KCdSbBrCl5 in P1 by HSE06 hybrid DFT => volume per atom 32.6 Å³/atom